{"formula": "low quartz (silicon dioxide)", "case": "copper-gallium pair (Cu_i–Ga_Si), charge +1, spin 1/2, about C1 symmetry, nucleus: Ga with 4 O at 1.74 to 1.91 Å, part of the defect, 2.8 Å from the atom with the most spin", "xc": "r2SCAN on HSE06 geometries", "net spin within the atom's Voronoi cell [electrons]": -0.001}
{"formula": "wurtzite GaN", "sg": "P63mc", "case": "B on Ga's site next to S on N's site, charge +1, atom: N with 1 B at 1.59 Å and 3 Ga at 1.99 to 2.03 Å, 1.6 Å from the defect", "xc": "HSE06 ΔSCF on r2SCAN geometries", "remark": "such values missed their lab check", "N 1s binding energy shift with respect to the pristine bulk [eV]": 0.73}
{"formula": "AlMe2(OiPr) adsorbed on bare θ-TaN(0001), ending in Ta", "case": "coverage 1.12 per nm², intact", "xc": "r2SCAN+rVV10", "remark": "the surface is metastable, as it has a lower form; at best metastable, as a reacted form is lower in r2SCAN+rVV10", "sum of the net atomic Bader charges over the adsorbate [e]": -0.63, "adsorption-induced work function change [eV]": -1.18}
{"formula": "dicobalt hexacarbonyl tert-butylacetylene adsorbed on hydroxylated hexagonal La2O3(0001), with 10.0 OH per nm²", "case": "coverage 0.83 per nm², intact", "xc": "r2SCAN+rVV10", "remark": "not checked against measurements; one of several forms of this termination; the surface is metastable, as it has a lower form; a bond of the surface opens", "binding energy to the surface (negative if bound) [eV]": -1.80}
{"formula": "SiH(NMe2)3 adsorbed on hydroxylated β-Ga2O3(010), with 5.8 terminal OH and 5.8 bridging OH per nm²", "case": "coverage 0.73 per nm², intact", "xc": "r2SCAN+rVV10", "sum of the net atomic Bader charges over the adsorbate [e]": 0.07, "change in vacuum level on adsorption [eV]": -0.42}
{"formula": "Al(CH3)3 adsorbed on the Ru(0001) surface precovered with 9.8 × 10^14 O atoms/cm²", "case": "1.02 nm² cell", "xc": "optB88-vdW//rev-vdW-DF2", "remark": "the same calculation in rev-vdW-DF2 missed its lab check on clean surfaces; an adsorbed state may be short-lived", "ΔE_ads (negative for stable adsorption) [eV]": -1.39, "change in adsorbate binding energy from the clean surface (positive = weakened, negative = strengthened) [eV]": 0.35}
{"formula": "MgO(100) surface without adsorbates", "case": "one impact of a neutral 50 eV Ar atom, incident along the normal, on a line that passes 0.62 Å from O at the top and 1.48 Å from Mg at the top, slab at 0 K, depths below the host's highest atom, negative above it", "xc": "r2SCAN molecular dynamics", "remark": "one trajectory, not a mean", "potential energy change at 0.8 fs [eV]": -0.03, "potential energy change at 5 fs [eV]": -0.01, "potential energy change at 9.2 fs [eV]": 0.41, "potential energy change at 13.4 fs [eV]": 3.35, "potential energy change at 18 fs [eV]": 13.05, "potential energy change at 20.1 fs [eV]": 16.57}
{"formula": "zinc-blende indium(III) phosphide", "case": "phosphorus-carbon pair (P_In–C_P), charge -1, C3v symmetry, local vibrational mode: the 6th highest of 6, mostly of atoms other than the defect's C and P, 2-fold degenerate, in a phonon gap", "xc": "r2SCAN", "remark": "its lab check passed, but had no case like this", "harmonic wavenumber [cm-1]": 188}
{"formula": "clean m-ZrO2(-111)", "case": "O atom (bonded to H and C, and to Zr of the surface; donating an H bond to O) of intact adsorbed EtCOOH, coverage 0.75 per nm²", "xc": "HSE06 ΔSCF on r2SCAN+rVV10 geometries", "remark": "not checked against measurements; at best metastable, as a reacted form is lower; a bond of the surface opens", "core-level O 1s binding-energy shift (relative to O bonded to H and C in gaseous EtCOOH) [eV]": -2.44}
{"formula": "complex of WH4F2 with BH2F formed when WH3F3 and BH3 exchange ligands in the gas phase", "case": "singlet", "xc": "ωB97X-D3(BJ)", "W-F internuclear distance for the bond broken in going from reactants to products [Å]": 3.37, "Mayer bond index of the W-F bond that the reaction cleaves": 0.02, "B-H internuclear distance for the bond broken in going from reactants to products [Å]": 1.35, "Mayer bond index of the B-H bond that the reaction cleaves": 0.56, "W–H distance (bond formed in the reaction) [Å]": 1.93, "Mayer bond order of the new W–H bond made by the reaction": 0.32}
{"formula": "isolated Au(ads) on biaxially strained Pt(111) (ε = −1.5%, compressive)", "xc": "r2SCAN+rVV10", "remark": "the program warned about an electronic state", "nearest-neighbor Pt distance at the saddle point of the minimum-barrier hop [Å]": 2.60, "height above the topmost atom of the clean surface at the saddle point of the lowest-barrier hop [Å]": 2.12, "Bader charge at the transition state for the most favourable hop [e]": 0.04, "magnitude of the adatom's Hirshfeld spin moment at the transition state of the lowest-barrier hop [μ_B]": 0.00}
{"formula": "amorphous In-Ga mixed oxide with a molar In-to-Ga ratio of 1:2", "case": "O atom (bonded to 3 Ga at 1.89 to 1.94 Å), defect-free, quenched sample 5", "xc": "LAK on r2SCAN geometries", "remark": "such values missed their lab check; a learned potential made the glass", "C_Q(¹⁷O) [MHz]": 3.11}
{"formula": "reaction RhCp(CO)2* → Rh(cyclo[CCHCHCHCH])(CO)2* + H* on Rh(211) precovered with 11.2 H per nm²", "case": "1.78 nm² cell", "xc": "r2SCAN+rVV10//rev-vdW-DF2", "remark": "the same calculation in rev-vdW-DF2 missed its lab check on clean surfaces' barriers; an adsorbate's ring lies on the surface, and has nearly left its metal; the barrier may be too low, as DFT didn't follow the whole path; DFT didn't follow the whole path; the saddle is mainly another motion than the bond's breaking; the slab's lower magnetic state isn't used", "E_a from the adsorbed reactant [eV]": 0.82}
{"formula": "(110)-oriented MgF2 surface", "case": "ligand transfer F* + SOCl2 → Cl* + SOFCl, which hands Cl to a top Mg atom (originally bonded to 5 F), 1.58 nm² cell", "xc": "transition-state theory on rev-vdW-DF2//r2SCAN+rVV10", "remark": "r2SCAN+rVV10 missed its lab check on barriers; a lower path may exist; the products lie above the transition state", "log10 of the gas-surface reaction rate per open site in s⁻¹ at 1 Torr and 150 °C, gas phase as the initial state": -1.9, "log10 of the gas-surface reaction rate per open site in s⁻¹ at 1 Torr and 250 °C, gas phase as the initial state": -1.4, "log10 of the gas-surface reaction rate per open site in s⁻¹ at 1 Torr and 350 °C, gas phase as the initial state": -1.0, "log10 of the first-order rate constant in s⁻¹ for reaction of the adsorbed reactant at 150 °C": 0.2, "log10 of the first-order rate constant in s⁻¹ for reaction of the adsorbed reactant at 250 °C": 2.6, "log10 of the first-order rate constant in s⁻¹ for reaction of the adsorbed reactant at 350 °C": 4.3}
{"formula": "wurtzite zinc(II) oxide", "sg": "P6_3mc", "case": "lithium-copper pair (Li_Zn–Cu_Zn), charge -1, spin 1/2, about Cs symmetry, nucleus: Cu with 4 O at 1.86 to 2.02 Å, part of the defect and with the most spin", "xc": "HSE06", "remark": "transition-metal guests' couplings missed their lab check; much of the isotropic part may be the PAW potential's error; the orbital term is left out, and may be large", "copper-63 hyperfine interaction along the principal axis of weakest coupling [MHz]": -378, "middle-magnitude principal ⁶³Cu HFCC [MHz]": 408, "largest-magnitude principal value of the ⁶³Cu hyperfine tensor [MHz]": -592, "core-electron part A_1c of the ⁶³Cu contact hyperfine coupling [MHz]": -240}
{"formula": "zinc-blende aluminium phosphide", "case": "chromium incorporated on the aluminum sublattice (Cr_Al), charge +1, 2 unpaired electrons, no free-carrier scattering, 1e20 defects/cm³", "xc": "PBEsol (partly with r2SCAN force constants) + T-matrix and Boltzmann transport", "remark": "the same calculation in r2SCAN missed its lab check on dopants that give free carriers; the defect's scattering is probably a little low; leaves out scattering by the defect's spin or reorientation", "lattice thermal conductivity κ_L at 300 K for a boundary mean free path of 20 nm [W/m-K]": 9.81, "lattice thermal conductivity κ_L at 300 K for a boundary mean free path of 100 nm [W/m-K]": 20.4, "lattice thermal conductivity κ_L at 300 K for a boundary mean free path of 1000 nm [W/m-K]": 37.8}